Crystal; Space group; Method; Result
HgFe2Br8; C2/m; r²SCAN+U+rVV10; "absolute local spin moment on Fe including SOC 3.85 Bohr magnetons; absolute local spin moment on Br including SOC 0.13 Bohr magnetons"
uranium vanadium iodide (UVI6); C2/m; r²SCAN+U+rVV10; highest spin moment in any atom-centred sphere 2.62 Bohr magnetons
cesium rubidium iridium oxide (Cs2Rb3IrO6); C2/m; DFT-HSE06; "max abs(m) in Ir atomic spheres 0.80 Bohr magnetons; max abs(m) in O atomic spheres 0.25 Bohr magnetons"
topaz (Al2SiO4F2); -; DFT-r2SCAN; "EFG tensor eigenvalue Vzz for Al -0.51 ×10²¹ V/m²; asymmetry parameter η of the Al EFG tensor 0.23; absolute value of eQV_zz/h at the aluminum nucleus 1.79 MHz; highest Al NQR frequency 0.532 MHz; EFG tensor eigenvalue Vzz for Si 0.66 ×10²¹ V/m²; asymmetry parameter η of the Si EFG tensor 0.97"
Y-Pd-Sn compound Y2PdSn6; Cmmm; DFT-r2SCAN; "spectral extent of optical hyperbolicity 0.00 eV; average interband ε₂ between 800 and 2500 nm 41"
nickel rhodium sulfide (Ni2RhS4); Imma; DFT-r2SCAN; electronic density of states at the Fermi level N(EF) 0.51 per eV per atom
HfNbMnCo; F-43m; DFT-r2SCAN; "ωp 3.72 eV; r.m.s. Fermi speed 4.19 ×10⁵ m/s; product of resistivity and mean free path 15.4 ×10⁻¹⁶ Ω m²; spin polarization of the current 37 %"
NaLa2CuS4; Cmcm; r²SCAN+rVV10; "absolute value of eQV_zz/h at the lanthanum nucleus 7.46 MHz; highest La NQR frequency 1.48 MHz; EFG tensor eigenvalue Vzz for Cu 1.05 ×10²¹ V/m²; asymmetry parameter η of the Cu EFG tensor 0.70; absolute value of eQV_zz/h at the copper nucleus 5.56 MHz; highest Cu NQR frequency 3.00 MHz"